Computed values

According to HSE06, interstitial H near the orthorhombic Hf<sub>0.5</sub>Zr<sub>0.5</sub>O<sub>2</sub>(100)/amorphous SiO<sub>2</sub> interface (4.1 Å into the orthorhombic Hf0.5Zr0.5O2 from interface 2, bonded to 1 O at charge +1, bonded to 1 Hf + 2 Zr at charge -1) (remark: one site in one model; one charge is only metastable; the H stays a proton, with its electrons on the stack's own atoms; its depth differs with its charge; this method missed its lab check; includes rebonding) has a vertical level above valence band of orthorhombic Hf0.5Zr0.5O2 (charge 0 to +1) of 3.73 eV, a relaxation energy after the vertical transition (charge 0 to +1) of 2.09 eV and a mass-weighted displacement ΔQ between the charge states (+1/0) of 9.0 amu^½ Å.